Simulation summary

rev-vdW-DF2 gives the elementary step SiF$_2$I$_2$* → SiF$_2$I* + I* on the Ru/Si-terminated (110) surface of RuSi in the CsCl structure type (remark: this method missed its lab check; an adsorbed state has a lower form, perhaps behind a barrier; it probably has a faster way to split) an activation energy (E$_a$) relative to the adsorbed reactant state of 0.19 eV.

r2SCAN+rVV10 predicts that an m-Hf$_{0.5}$Zr$_{0.5}$O$_2$ (111) slab in vacuum (P21/c, 5 cation layers) (Hf and Zr in alternate planes, with 3 NH3 taken up on each face per 49 Å² cell) (remark: not checked against measurements) has a σ$_{surf}$ along the 7.29 Å cell vector (tension-positive convention) of 2.72 N/m, a surface stress f$_⊥$ (perpendicular to the 7.29 Å cell edge, positive for tension) of -0.04 N/m and an absolute value of the shear surface stress τ$_{xy}$ with x parallel to the 7.29 Å lattice vector of 0.44 N/m.